crystal  system  theory  remark  oxygen–oxygen distance in the transition structure (bond being broken) [Å]  magnitude of the TS imaginary frequency with the slab atoms held fixed [1/cm]  net atomic Bader charges summed over the adsorbate in the transition state [e]  ZPE correction to the forward barrier [eV]
reaction O2* → 2 O* on Ru(10-15) precovered with 0.6 cymene per nm²  1.69 nm² cell, cymene: p-cymene  rev-vdW-DF2  the search may have missed a lower arrangement of the layer  1.53  357  -0.90  -0.03